Computed values

| crystal | symmetry | theory | result |
|---|---|---|---|
| Au<sub>3</sub>GaY<sub>2</sub>Zn<sub>4</sub> | P-4m2, No. 115 | r²SCAN | mean net atomic charge of Y from Bader analysis 1.80 e; mean net atomic charge of Au from Bader analysis -1.31 e; mean net atomic charge of Zn from Bader analysis 0.09 e; mean net atomic charge of Ga from Bader analysis -0.03 e |
| SrGe2I6 | C2/m | r2SCAN+rVV10 | mean net atomic charge of Sr from Bader analysis 1.52 e; mean net atomic charge of Ge from Bader analysis 0.76 e; mean net atomic charge of I from Bader analysis -0.51 e |
| SnO (tin(II) oxide) | P2<sub>1</sub>2<sub>1</sub>2<sub>1</sub>, No. 19 | r²SCAN | mean net atomic charge of Sn from Bader analysis 1.32 e; mean net atomic charge of O from Bader analysis -1.32 e |
| MnS<sub>8</sub>Zr<sub>4</sub> | F-43m, No. 216 | r²SCAN | mean net atomic charge of Mn from Bader analysis 1.27 e; mean net atomic charge of Zr from Bader analysis 2.08 e; mean net atomic charge of S from Bader analysis -1.20 e |
| In<sub>2</sub>Ir<sub>2</sub>RuSnY<sub>3</sub> | Amm2, No. 38 | r²SCAN | mean net atomic charge of Y from Bader analysis 1.70 e; mean net atomic charge of Ru from Bader analysis -1.26 e; mean net atomic charge of Ir from Bader analysis -1.91 e; mean net atomic charge of In from Bader analysis 0.01 e; mean net atomic charge of Sn from Bader analysis -0.03 e |
| Cu2ZrF8 | I222 | r2SCAN+U | mean net atomic charge of Cu from Bader analysis 1.46 e; mean net atomic charge of Zr from Bader analysis 2.91 e; mean net atomic charge of F from Bader analysis -0.73 e |
| BaCs<sub>2</sub>Se<sub>4</sub>U | P2/m, No. 10 | r2SCAN+rVV10 | mean net atomic charge of Cs from Bader analysis 0.78 e; mean net atomic charge of Ba from Bader analysis 1.42 e; mean net atomic charge of U from Bader analysis 2.01 e; mean net atomic charge of Se from Bader analysis -1.25 e |
| MgPd<sub>3</sub> | Pmmn, No. 59 | r²SCAN | mean net atomic charge of Mg from Bader analysis 1.61 e; mean net atomic charge of Pd from Bader analysis -0.54 e |
| CsLi3I4 | Pm | r2SCAN+rVV10 | mean net atomic charge of Cs from Bader analysis 0.82 e; mean net atomic charge of Li from Bader analysis 0.89 e; mean net atomic charge of I from Bader analysis -0.87 e |
| Cs<sub>2</sub>Po | Fm-3m, No. 225 | r2SCAN+rVV10 | mean net atomic charge of Cs from Bader analysis 0.72 e; mean net atomic charge of Po from Bader analysis -1.44 e |
| Y2RhP | Amm2 | r²SCAN | mean net atomic charge of Y from Bader analysis 1.68 e; mean net atomic charge of Rh from Bader analysis -1.65 e; mean net atomic charge of P from Bader analysis -1.70 e |
| CaCr<sub>2</sub>O<sub>7</sub> (calcium bichromate) | P2<sub>1</sub>, No. 4 | r²SCAN | mean net atomic charge of Ca from Bader analysis 1.67 e; mean net atomic charge of Cr from Bader analysis 2.21 e; mean net atomic charge of O from Bader analysis -0.87 e |
| CGaTi<sub>2</sub> | R3m, No. 160 | r²SCAN | mean net atomic charge of Ti from Bader analysis 1.48 e; mean net atomic charge of Ga from Bader analysis -0.89 e; mean net atomic charge of C from Bader analysis -2.07 e |
| YPt2B2C | I4/mmm | r²SCAN | mean net atomic charge of Y from Bader analysis 1.93 e; mean net atomic charge of Pt from Bader analysis -0.67 e; mean net atomic charge of B from Bader analysis 0.99 e; mean net atomic charge of C from Bader analysis -2.58 e |
| Ge<sub>3</sub>La<sub>2</sub>Pd<sub>4</sub>Zn | P-4m2, No. 115 | r²SCAN | mean net atomic charge of La from Bader analysis 1.61 e; mean net atomic charge of Pd from Bader analysis -0.77 e; mean net atomic charge of Zn from Bader analysis 0.23 e; mean net atomic charge of Ge from Bader analysis -0.13 e |
| Au<sub>3</sub>NbZr<sub>4</sub> | P4/mmm, No. 123 | r²SCAN | mean net atomic charge of Zr from Bader analysis 1.32 e; mean net atomic charge of Nb from Bader analysis -0.66 e; mean net atomic charge of Au from Bader analysis -1.55 e |
| CdNa<sub>4</sub>O<sub>8</sub>Pt<sub>3</sub> | C2/m, No. 12 | r²SCAN | mean net atomic charge of Na from Bader analysis 0.87 e; mean net atomic charge of Cd from Bader analysis 1.20 e; mean net atomic charge of Pt from Bader analysis 1.28 e; mean net atomic charge of O from Bader analysis -1.07 e |
| Au<sub>4</sub>CrZn<sub>3</sub> | R-3m, No. 166 | r²SCAN | mean net atomic charge of Cr from Bader analysis 0.97 e; mean net atomic charge of Au from Bader analysis -0.69 e; mean net atomic charge of Zn from Bader analysis 0.60 e |
| AgAuHfMg | F-43m, No. 216 | r²SCAN | mean net atomic charge of Mg from Bader analysis 1.59 e; mean net atomic charge of Hf from Bader analysis 1.65 e; mean net atomic charge of Ag from Bader analysis -1.18 e; mean net atomic charge of Au from Bader analysis -2.07 e |
| O<sub>8</sub>P<sub>2</sub>TaTl | C2/m, No. 12 | r²SCAN | mean net atomic charge of Tl from Bader analysis 0.89 e; mean net atomic charge of Ta from Bader analysis 3.16 e; mean net atomic charge of P from Bader analysis 3.89 e; mean net atomic charge of O from Bader analysis -1.48 e |
| Na<sub>2</sub>Ni<sub>3</sub>Se<sub>4</sub> | Fmmm, No. 69 | r²SCAN | mean net atomic charge of Na from Bader analysis 0.87 e; mean net atomic charge of Ni from Bader analysis 0.27 e; mean net atomic charge of Se from Bader analysis -0.64 e |
| MnMoP | P2<sub>1</sub>/m, No. 11 | r²SCAN | mean net atomic charge of Mo from Bader analysis 0.72 e; mean net atomic charge of Mn from Bader analysis 0.47 e; mean net atomic charge of P from Bader analysis -1.19 e |
| GaMgRu | Amm2, No. 38 | r²SCAN | mean net atomic charge of Mg from Bader analysis 1.57 e; mean net atomic charge of Ru from Bader analysis -1.33 e; mean net atomic charge of Ga from Bader analysis -0.24 e |
| U2Cu4As5 | I4/mmm | r²SCAN | mean net atomic charge of U from Bader analysis 1.61 e; mean net atomic charge of Cu from Bader analysis 0.17 e; mean net atomic charge of As from Bader analysis -0.78 e |